Calculated properties

| Formula | Space group | System | Method | Theoretical VBM–CBM gap [eV] |
|---|---|---|---|---|
| orthorhombic Ir6Zn3Al2Ga | Immm | +3.6% shear strain between [001] and [010] | HSE06 hybrid DFT | 0.0 |
| Ta3MoV2C6 | P4mm | - | HSE06 hybrid DFT | 0.0 |